With PET-OMat-S (machine-learned potential), we obtain for Ti₃Pt₂NiSi₃ in P3m1, #156 a polycrystalline shear modulus in the Voigt-Reuss-Hill approximation of 75.20 GPa, an E_VRH of 194.9 GPa, an elastic tensor component C11 of 262.0 GPa, an elastic tensor component C12 of 109.7 GPa, an elastic tensor component C13 of 101.0 GPa and an elastic tensor component C33 of 283.1 GPa. With PET-OMat-S (machine-learned potential), we obtain for VNbO4 in P21/m a polycrystalline shear modulus in the Voigt-Reuss-Hill approximation of 23.46 GPa, an E_VRH of 64.98 GPa, a polycrystalline Poisson's ratio ν (Hill average) of 0.385, a v_L (polycrystal) of 6.455 km/s, a transverse elastic wave velocity in the polycrystal of 2.790 km/s and a Debye temperature Θ_D from the average sound velocity of 351.1 K.